At the r²SCAN level, Ag3AmF7 (No. 8) shows an other spins edge below the valence band top of 0.10 eV and an other spins edge above the conduction band bottom of 1.91 eV. According to r²SCAN, SrY2F8 (No. 123) has a distance to the next valence band of 0.19 eV. At the r²SCAN level, silver tin diselenide (No. 166) shows a states at the Fermi level per eV per atom of its element (Ag 4d) of 0.062, a states at the Fermi level per eV per atom of its element (Sn 5s) of 0.24, a states at the Fermi level per eV per atom of its element (Sn 5p) of 0.062 and a states at the Fermi level per eV per atom of its element (Se 4p) of 0.26. At the r²SCAN level, Hf7TiO16 (No. 2) shows a hydrostatic bulk modulus of 190 GPa.